| Formula | Space group | Case | Theory | Remark | Result | experiment |
|---|---|---|---|---|---|---|
| NbN | P-3m1 | C substituting for N, 1 in 18 | MACE-MPA-0 (machine-learned potential) | - | substitutional energy 1.54 eV | - |
| Pt5PdGeSi5 | P4mm, no. 99 | Vac_Pt× (site 5 of 5), supercell of 48 atoms | r²SCAN | - | average outward relaxation of the first-neighbor shell around the defect -0.027 Å; largest displacement magnitude among host-lattice atoms 0.202 Å | - |
| FeNi (100) | P4/nmm, no. 129 | 3.7 Å slab | PBE | - | net magnetization 1.83 Bohr magnetons per atom | - |
| In3GaTe4 | P3m1 | Cd substituting for In (site 2 of 3), 8.33% Cd | LDA | doubtful | total magnetization of the cell 0.001 Bohr magnetons; largest on-site spin moment 0.000 Bohr magnetons | - |
| C | - | Li_C in a sheet, 1.39% Li-doped | r²SCAN | doubtful | electron affinity (EA) 3.63 eV | - |
| CuPt-ordered GaInAs2 (11-20) | R3m, no. 160 | 8.3 Å slab | PBE | doubtful: it includes the strain energy of another functional's geometry | surface energy γ 0.43 J/m2 | - |
| B2 KCl (110) | - | 13.2 Å slab | r2SCAN+D4 | doubtful: it includes the strain energy of another functional's geometry | surface energy γ 0.28 J/m2 | KCl (Fm-3m): mean surface energy = 0.11 J/m² (298 K) |
| CdI2-type FeI2 | - | isolated sheet, 3L | r²SCAN | not the ground state | net magnetization 1.33 Bohr magnetons per atom | - |
| Zr2CN | P-3m1, no. 164 | - | PBE | - | density of electronic states g(E) within roughly 0.4 eV on either side of the Fermi level 0.231 states/eV per atom | - |
| Rh2FeCr (110) | Pmmm, no. 47 | 4.2 Å slab | PBEsol | doubtful | net magnetization 0.25 Bohr magnetons per atom | - |
| NiCuAl3 | P-3m1 | - | EAM (force field) | - | mean atomic volume 15.8 Å³/atom | - |
| CdZn3O4 | P3m1 | (11-20) surface, 6.7 Å film | PBEsol+D3 | - | electron affinity (EA) 4.52 eV | - |
| SbBr3 | C2/m, no. 12 | - | PBE+D3(BJ) | - | average layer-to-layer distance 6.408 Å | - |
| WMoTi6C2N2 | C2, no. 5 | - | PBE | - | E_f -0.83 eV atom⁻¹ | - |
| SnGeSi2O8 | P1, no. 1 | - | PBE | - | effective mass of electrons 0.71 m_e | - |
| GeSc2Te4 (100) | I-4m2, no. 119 | 8.7 Å slab | CHGNet 0.3.0 (machine-learned potential) | - | surface energy γ 0.19 J/m2 | - |